tau-MnAl [P4/mmm], Ag substituting for Mn, 1 in 16 by vdW-DF2 (remark: doubtful: it includes the strain energy of another functional's geometry) -> substitutional energy 1.25 eV
kesterite-type Cu₂S₄SnZn, I(S), 1 in every 16 substituted by HSE06 (remark: doubtful: it includes the strain energy of another functional's geometry) -> substitutional energy 1.61 eV
NbPt₂ [Immm], Ag(Nb), 1 in every 9 substituted by optB88-vdW (remark: doubtful: it includes the strain energy of another functional's geometry) -> substitutional energy 2.80 eV
Ca₂O₄Sn [Pbam], Zr(Sn), 1 in every 4 substituted by r2SCAN+D3(BJ)-ATM -> substitutional energy -5.12 eV